Simulation summary

r²SCAN0 gives NaSb in P21/c, no. 14 a theoretical electronic band gap of 1.73 eV. When NaSb (P21/c) is measured, the band gap is 0.82 eV.
optB86b-vdW predicts that NbI5 in P-1, no. 2 has a theoretical electronic band gap of 0.64 eV. When NbI5 (phase not stated) is measured, the band gap is 1.0 eV.
HSE06+D3 gives zinc-blende InP in F-43m a theoretical electronic band gap of 1.59 eV. Experimentally, it has a band gap of 1.35 eV (300 K).
HSE06+D3 predicts that chalcostibite CuSbS2 in Pnma, no. 62 has a theoretical electronic band gap of 1.71 eV. As measured, it has a band gap of 1.5 eV (direct, p-type).